First-principles data

We ran PBEsol on HfAu2 (I4/mmm) and found that its mass density is 17.74 g/cc, its mean nearest-neighbor separation is 2.870 angstrom, its lattice parameter a is 3.519 angstrom, its c is 8.651 angstrom and its average nearest-neighbor distance at the 12-coordinate Hf site is 2.986 angstrom. When it is measured, a = 3.527, c = 8.663 Å (MoSi2 type).

When Nb15Mn (Cmmm) is calculated with r²SCAN, the mass density is 8.595 g/cc, the mean nearest-neighbor separation is 2.783 angstrom, the lattice parameter a is 6.537 angstrom, the lattice parameter b is 9.253 angstrom, the c is 9.254 angstrom and the average nearest-neighbor distance at the 8-coordinate Mn site is 2.771 angstrom.

When manganese sulfide (MnS) (R3̄m, No. 166) is calculated with PBEsol, the mass density is 4.531 g/cc, the mean nearest-neighbor separation is 2.517 angstrom, the lattice parameter a is 3.573 angstrom, the c is 8.653 angstrom and the average nearest-neighbor distance at the 6-coordinate S site is 2.517 angstrom. In the lab, MnS (cubic) shows a density of 3.99 g/cm³ (298 K).

We ran r²SCAN on Mg₂AgGaTe₃Se (Cm, No. 8) and found that its mass density is 4.696 g/cc, its mean nearest-neighbor separation is 2.582 angstrom, its lattice parameter a is 8.936 angstrom, its lattice parameter b is 8.961 angstrom, its c is 7.502 angstrom and its conventional unit cell angle β is 125.9 °.

We ran PBEsol on ordered LiMg₀.₅Cd₀.₅P (P4̄m2, No. 115) and found that its mass density is 3.260 g/cc, its mean nearest-neighbor separation is 2.593 angstrom, its lattice parameter a is 4.249 angstrom, its c is 5.995 angstrom and its average nearest-neighbor distance at the 8-coordinate P site is 2.600 angstrom.

When Hf₂PtSe₆ (R3̄, No. 148) is calculated with HSE06+D3, the mass density is 7.710 g/cc, the mean nearest-neighbor separation is 2.565 angstrom, the lattice parameter a is 6.325 angstrom, the c is 19.13 angstrom and the average nearest-neighbor distance at the 6-coordinate Pt site is 2.540 angstrom.

We ran r2SCAN+rVV10 on SnNS₃ (R3̄, No. 148) and found that its mass density is 3.771 g/cc, its mean nearest-neighbor separation is 1.893 angstrom, its lattice parameter a is 5.629 angstrom, its c is 22.04 angstrom and its average nearest-neighbor distance at the 4-coordinate N site is 2.155 angstrom.

We ran r²SCAN on Sr2MgPb3 (Cm) and found that its mass density is 6.983 g/cc, its mean nearest-neighbor separation is 3.143 angstrom, its lattice parameter a is 12.09 angstrom, its lattice parameter b is 4.924 angstrom, its c is 8.106 angstrom and its conventional unit cell angle β is 126.0 °.

When Co3FeSe4S4 (C2/m) is calculated with r2SCAN+rVV10, the mass density is 5.556 g/cc, the mean nearest-neighbor separation is 2.279 angstrom, the lattice parameter a is 10.23 angstrom, the lattice parameter b is 6.599 angstrom, the c is 7.824 angstrom and the conventional unit cell angle β is 130.0 °.

We ran r2SCAN+D3(BJ) on S (R-3m) and found that its mass density is 2.482 g/cc, its mean nearest-neighbor separation is 1.872 angstrom, its lattice parameter a is 3.173 angstrom, its c is 14.76 angstrom and its d_avg (S site to first-shell neighbours) is 1.872 angstrom. When S (rhombic α, Fddd) is measured, the density is 2.07 g/cm³ (293 K).

We ran r2SCAN+rVV10 on ScBN2 (Aem2) and found that its mass density is 3.573 g/cc, its mean nearest-neighbor separation is 1.601 angstrom, its lattice parameter a is 6.635 angstrom, its lattice parameter b is 5.028 angstrom, its c is 4.669 angstrom and its average nearest-neighbor distance at the 3-coordinate Sc site is 2.136 angstrom.

When CrBiS₂ (C2/m, No. 12) is calculated with r²SCAN, the mass density is 6.164 g/cc, the mean nearest-neighbor separation is 2.502 angstrom, the lattice parameter a is 6.095 angstrom, the lattice parameter b is 3.518 angstrom, the c is 8.419 angstrom and the conventional unit cell angle β is 104.0 °.